r2SCAN+rVV10, harmonic gives monoclinic YB3O6 (yttrium metaborate) (C2/c) a min. optical phonon freq. at Γ (DFT-r2SCAN, neg. if imag.) of 110 cm-1, a largest vibrational wavenumber at the Brillouin-zone centre (r2SCAN, LO shift omitted) of 1458 cm-1, a lowest cell-doubling phonon frequency (r2SCAN, negative if imaginary) of -39 cm-1, a frequency of the most unstable phonon mode from r2SCAN (negative, or 0 if all modes are stable) of -39 cm-1 and a maximum phonon frequency (r2SCAN) of 1589 cm-1.